## AlGaMn [#131]
HSE06 hybrid DFT results
remark: doubtful; without LO-TO splitting
ω_max(Γ): 353 cm^-1

## InGeTe2 [#166], -1% axial strain in the [1-100] direction
r2SCAN meta-GGA results
remark: without LO-TO splitting
ω_max(Γ): 146 cm^-1

## Mg2STe [P3m1], -1% uniaxial strain along [0001]
r2SCAN meta-GGA results
remark: without LO-TO splitting
ω_max(Γ): 371 cm^-1

## Mo2VTiO6 [#146], +3.6% biaxial strain parallel to (0001)
DFT (PBEsol) results
remark: doubtful: it relaxed to a cell whose proportions differ from the given one's by over 8%; without LO-TO splitting
ω_max(Γ): 589 cm^-1

## PbThCs2SeS3 [#6]
r2SCAN meta-GGA results
remark: without LO-TO splitting
ω_max(Γ): 272 cm^-1

## Mg2SnSiN4 [I-42m], -1.5% uniaxial strain along [100]
r2SCAN meta-GGA results
remark: without LO-TO splitting
ω_max(Γ): 784 cm^-1

## CsHF [#12]
SOGGA results
remark: without LO-TO splitting
ω_max(Γ): 3958 cm^-1

## GaAlSrB2O7 [#146], -3% biaxial strain parallel to (0001)
r2SCAN meta-GGA results
remark: without LO-TO splitting
ω_max(Γ): 1319 cm^-1

## ZnPt2Rh [#65]
r2SCAN meta-GGA results
remark: without LO-TO splitting
ω_max(Γ): 227 cm^-1

## CoV3Ta2 [#166]
HSE06 hybrid DFT results
remark: without LO-TO splitting
ω_max(Γ): 371 cm^-1

## Al2GaNP2 [#44], at 1.5 GPa
r2SCAN meta-GGA results
remark: without LO-TO splitting
ω_max(Γ): 719 cm^-1

## HfVSnS6 [R3]
r2SCAN+D3(BJ) results
remark: without LO-TO splitting
ω_max(Γ): 351 cm^-1

## YMg2 [#139]
DFT (PBEsol) results
remark: without LO-TO splitting
ω_max(Γ): 227 cm^-1

## SbB3O6 [#5]
r2SCAN meta-GGA results
remark: without LO-TO splitting
ω_max(Γ): 1466 cm^-1

## RuWO5 [I4mm]
DFT (PBEsol) results
remark: without LO-TO splitting
ω_max(Γ): 960 cm^-1

## ordered InP0.75Sb0.25 [#38]
PET-OMat-S+D3(BJ) (machine-learned potential) results
remark: without LO-TO splitting
ω_max(Γ): 302 cm^-1